Q: What does PBE+U give for Mn₃NiP₄O₁₆ [Pm, no. 6]?
A: The a-axis lattice constant is 4.847 Å, the length of lattice vector b is 5.926 Å, the length of lattice vector c is 9.828 Å and the angle β between the conventional lattice vectors a and c is 90.10 deg.

Q: What does r²SCAN give for ordered PdSi₀.₂₅Ge₀.₇₅ [I4mm, no. 107]?
A: The density of states N(E) averaged over approximately EF ± 0.2 eV is 0.242 states/eV per atom.

Q: What does GGA-PBE give for Ca₂HfRuO₆ [C2/m, no. 12]?
A: The total magnetic moment per atom is 0.20 μ_B/atom.

Task: estimate the r²SCAN result for CPb₃ [P4̄m2, no. 115] (remark: doubtful: it includes the strain energy of another functional's geometry).
Answer: E_form 0.83 eV per atom

Q: What does MACE-MPA-0 (machine-learned potential) give for Ti₃Mn₃Sn₂ [P6̄m2, no. 187]?
A: The E_form is -0.12 eV per atom.

Q: What does GGA-PBEsol give for CoAgAl₂ [P4/mmm, no. 123]?
A: The total magnetic moment per atom is 0.12 μ_B/atom.

Task: estimate the GLLB-SC result for Ga2O3 [C2/c].
Answer: calculated Eg (direct) 5.142 eV
Measurements on Ga2O3 (β, C2/m) find a smallest direct gap of 4.9 eV (ARPES).

Q: What does GGA-PBEsol give for TiNb₂Mo₅ [Cm, no. 8] (remark: doubtful: it includes the strain energy of another functional's geometry)?
A: The E_form is -0.10 eV per atom.